Computed values

When the 12 O atoms (those within 4 Å of the defect) at an O vacancy (charge 0; the missing O was bonded to 1 Ga and 3 Zn; nearest metals Zn at 1.4 Å, Ga at 1.6 Å, Zn at 2.0 Å, Zn at 2.0 Å and Ga at 3.1 Å) in amorphous indium gallium zinc oxide with an atomic ratio of In:Ga:Zn = 1:3:2 is calculated with DFT (r2SCAN) (remark: not checked against measurements; a learned potential made the glass), the average initial-state O 1s BE shift vs. the same atoms in the defect-free cell is 0.10 eV. We ran RPBE//rev-vdW-DF2 on the BHCl2/Mo(111) adsorption system (remark: the same calculation in rev-vdW-DF2 missed its lab check on binding energies) and found that its harmonic Gibbs free energy of adsorption at 10 Pa and 200 °C is -0.39 eV, its harmonic Gibbs free energy of adsorption at 10 Pa and 300 °C is -0.13 eV and its harmonic Gibbs free energy of adsorption at 10 Pa and 400 °C is 0.12 eV. When the elementary step CHCHCH* + * → C2H2* + CH* on Si-terminated NiSi2(111) is calculated with rev-vdW-DF2, the length of the breaking C-C bond at the TS is 2.38 Å, the magnitude of the imaginary frequency at the transition state in the rigid-slab approximation is 316 cm-1, the net charge on the adsorbate at the saddle point (Bader partitioning) is -2.39 e and the zero-point energy correction to the forward activation energy is -0.12 eV. When a Ta atom (bonded to 6 O at 1.86 to 2.14 Å; 3.6 Å into the amorphous Ta2O5 from the electrode's outer plane) in a stack of sandwich of non-crystalline Ta2O5 between TiN(001) slabs (oxygen content raised by 5.2 atoms per nm²) is calculated with DFT (r2SCAN) (remark: one small model of the interface), the net atomic charge of Ta from Bader analysis of the ground state is 3.03 e. We ran r²SCAN + Boltzmann transport with a constant mean free path on tetragonal cobalt palladium phosphide CoPdP (P4/nmm) (r2SCAN structure) (remark: this method missed its lab check; the mean Hall coefficient's sign depends on the scattering that is assumed) and found that its initial slope dρ_H/dB of the ordinary Hall resistivity for B ∥ a at 295 K (negative if electron-like) is -14.3 ×10⁻¹⁰ m³/C, its ordinary part of the weak-field Hall coefficient at 295 K for H//c (R_H < 0 if electron-like) is -13.3 ×10⁻¹⁰ m³/C and its orientation-averaged normal Hall coefficient at 295 K (low field, negative for n-type conduction) is -13.9 ×10⁻¹⁰ m³/C. We ran LAK on r²SCAN geometries on an O atom (neighbours Zn at 1.95 Å (which has 4 O), Zn at 2.02 Å (5 O), Zn at 2.11 Å (3 O), In at 2.36 Å (6 O); 3.53 Å from the defect) at an O vacancy holding one H (charge 0; as H on metal; the missing O was bonded to 1 Ga and 2 Zn; nearest metals Ga at 1.8 Å, Zn at 2.1 Å, Zn at 2.7 Å, Zn at 2.8 Å and Zn at 3.7 Å) in amorphous indium gallium zinc oxide with an atomic ratio of In:Ga:Zn = 1:1:2 (remark: not checked against measurements; a learned potential made the glass; it may ionize in a larger cell; this form is never the stable one in HSE06) and found that its ¹⁷O a_iso is -102 MHz, its smallest-magnitude ¹⁷O A-tensor principal component is -92.0 MHz, its principal ¹⁷O HFCC (middle in magnitude) is -92.0 MHz and its largest-magnitude principal value of the ¹⁷O hyperfine tensor is -121 MHz. We ran rev-vdW-DF2 on gaseous Zr(acac)3(OiPr) (from the crystal with space group Pna21, 4 formula units per primitive cell) and found that its permanent electric dipole moment (μ) is 2.50 D and its average length of the Zr–O bonds is 2.158 Å. When pseudomorphic Ni on Al(111) is calculated with r²SCAN+rVV10, the lattice mismatch strain with respect to the film's own fcc (111) (positive for a film in tension) is 15.1 %.